DFT results

| Crystal | Space group | System | measured | Theory | Remark | Result |
|---|---|---|---|---|---|---|
| C2HfTi3 | P-3m1 | - | - | PET-OMat-S (machine-learned potential) | - | bulk modulus 130 GPa |
| D022 Ni3Ta | - | (100) slab, 3.6 Å slab | - | r2SCAN+rVV10 | - | density of states within about 0.2 eV of the Fermi level 1.306 states/eV per atom |
| Al8As2BiP5 | Pm | - | - | HSE | - | formation energy -0.6 eV per atom |
| NP7Si8 | Cm | - | - | r²SCAN | doubtful: the cell and its end members may not have kept one structure | energy of mixing from SiN and SiP in the Pnnm structure 79.30 meV/atom |
| Al3As4In5Sb4 | R3m | neutral vacant indium site (Va_In) (site 1 of 5), 64 atoms per supercell | - | SCAN+rVV10 | - | computed gap between filled and empty levels 0.000 eV |
| AlCo2Ir | P4/mmm | (110) slab, 9.2 Å slab | - | r²SCAN | - | density of states within about 0.2 eV of the Fermi level 0.571 states/eV per atom; spin polarisation near the Fermi level -41.29 %; largest spin moment on one atom 1.834 μB |
| La6Pd12PtZn4 | Amm2 | close pair | - | r2SCAN+rVV10 | - | density of states within about 0.4 eV of the Fermi level 0.381 states/eV per atom |
| NbVB | I4/mmm | (001) surface, 13.0 Å film | - | HSE | - | density of states within about 0.2 eV of the Fermi level 0.475 states/eV per atom |
| AlBa3N3 | P63/m | neutral vacant aluminum site (Va_Al), 42-site supercell, all Δμ = 0 relative to the elemental phases | - | vdW-DF-cx | doubtful: it includes the strain energy of another functional's geometry | formation energy 6.0 eV |
| Nb4Si3W | I4/mcm | (101) slab, 4.5 Å slab | - | r²SCAN | - | mean distance to the nearest neighbour 2.563 Å; distance between the film's outermost nuclei 2.875 Å; shortest distance between two atoms 2.405 Å |
| HfMgZn2 | P4/mmm | - | - | GAM | - | volume 18 Å³ per atom |
| BiSb4Sc3Se6Te6 | Pm | - | - | rev-vdW-DF2 | - | hole mass (harmonic mean over directions) 0.787 m_e; energy of mixing from Sb2Sc2Se3Te3 and Sb2Bi2Se3Te3 in the R3m structure 12.80 meV/atom |
| Ni7Pd | P4/mmm | copper atom occupying a nickel lattice site (Cu_Ni) (site 2 of 4), 3.57% Cu-doped | - | GGA-PBEsol | - | density of states within about 0.4 eV of the Fermi level 1.502 states/eV per atom; spin polarisation near the Fermi level -60.94 %; net spin moment of the cell 17.45 μB; largest spin moment on one atom 0.702 μB |
| InPtSr | P31m | tin atom occupying an indium lattice site (Sn_In), sublattice concentration 1/9 | - | HSE | - | substitution energy -0.2 eV |
| MgSe4TeZn4 | Cm | neutral vacant selenium site (Va_Se) (site 4 of 4), 30 atoms per supercell | - | DD-RSH-CAM | - | computed widest gap near the Fermi level 2.904 eV; computed gap between filled and empty levels 2.904 eV |
| BaMg3 | P63/mmc | (0001) slab, 10.7 Å slab | - | LDA | - | density of states within about 0.2 eV of the Fermi level 1.036 states/eV per atom |
| LaNi4Y2Zn2 | C2/m | gadolinium atom occupying a lanthanum lattice site (Gd_La), sublattice concentration 1/4 | - | HSE | - | substitution energy 0.1 eV |
| NiAuCu2Zn4 | R-3m | neutral Au vacancy, 32-atom cell, from the pure elements | - | GGA-PBEsol | - | formation energy 0.8 eV |
| C4NbTa2Ti | P4/mmm | (110) slab, 6.6 Å slab | - | GGA-PBEsol | - | surface energy 1.7 J/m² |
| Ba2Cu3Se2O2 | I4/mmm | - | - | HSE | - | computed band gap 0.0 eV |
| Hg2Se2Te3Zn3 | Cm | - | - | r²SCAN | - | mean electron effective mass 0.06 electron masses |
| Bi2HgSn2 | P4/mbm | - | - | PET-OMat-S (machine-learned potential) | without LO-TO splitting | highest zone-center phonon frequency 106 cm⁻¹ |
| BHf5N4 | I4/m | carbon atom occupying a nitrogen lattice site (C_N), sublattice concentration 1/12 | - | HSE | - | density of states within about 0.4 eV of the Fermi level 0.192 states/eV per atom |
| Co2NiPdTe6 | R3 | neutral vacant tellurium site (Va_Te) (site 2 of 2), 30 atoms per supercell | - | HSE | - | density of states within about 0.4 eV of the Fermi level 0.442 states/eV per atom |
| Pb2Sn2SSe3 | R-3m | neutral S-on-Se antisite (next to 3 Pb and 3 Sn), 32-atom cell, from the pure elements | - | r²SCAN | doubtful: the cells may differ in a second way, such as a distortion that only some of them made, so their differences needn't come from the stated change | formation energy 0.0 eV |
| BaH5O3Br | P4/nmm | N substituting for O (1-fold site), 1 in 12 | - | rVV10 | - | net spin moment of the cell 1 μB |
| STeW | Pm | two-dimensional (2D) nanosheet, 1L nanosheet | - | mTASK | - | hole mass (harmonic mean over directions) 0.377 m_e |
| titanium (Ti) | R-3m | (11-20) slab, 7.2 Å slab | Ti (P63/mmc): mean surface energy = 1.7 J/m² | r²SCAN | - | surface energy 2.0 J/m² |
| Pb4SnSSe4 | I4/m | (100) surface, 19.1 Å film | - | revTPSS | - | electron affinity 3.7 eV |
| Ni8Cu3 | C2/m | - | - | GGA-PBEsol | - | net magnetic moment 0.4 μB per atom |
| GePt2 | P31m | cadmium atom occupying a platinum lattice site (Cd_Pt) (10-fold site), sublattice concentration 1/18 | - | r²SCAN | - | substitution energy 1.1 eV |
| Al4FeLa2Ni2Ru | P-4m2 | - | - | r²SCAN | - | net magnetic moment 0.2 μB per atom |